DFT results

BaLaGaO₄ in P2₁2₁2₁, #19 by DFT-r2SCAN → lattice thermal conductivity along a at 300 K by the Boltzmann equation in r2SCAN 2.07 W/(m K), lattice thermal conductivity along b at 300 K by the Boltzmann equation in r2SCAN 1.98 W/(m K), lattice thermal conductivity along c at 300 K by the Boltzmann equation in r2SCAN 2.07 W/(m K), free path beyond which half of the heat is carried at 300 K by the Boltzmann equation in r2SCAN 24.4 nm, mean lattice thermal conductivity with one isotope of each element at 300 K by the Boltzmann equation in r2SCAN 2.05 W/(m K), share of the heat-carrying phonons' scattering that is by four-phonon collisions at 300 K by the Boltzmann equation in r2SCAN 7.4 %
TlCu2Se3 in Cc by DFT-r2SCAN (remark: without scattering by electrons; metallic, and in good metals electrons carry most of the heat; the lattice part leaves out scattering by electrons, so may be too high) → lattice thermal conductivity along a at 300 K by the Boltzmann equation in r2SCAN 4.43 W/(m K), lattice thermal conductivity along b at 300 K by the Boltzmann equation in r2SCAN 3.94 W/(m K), lattice thermal conductivity along c at 300 K by the Boltzmann equation in r2SCAN 4.39 W/(m K), mean lattice thermal conductivity with one isotope of each element at 300 K by the Boltzmann equation in r2SCAN 4.27 W/(m K), lattice thermal conductivity in its best direction at 300 K by the Boltzmann equation in r2SCAN 4.43 W/(m K)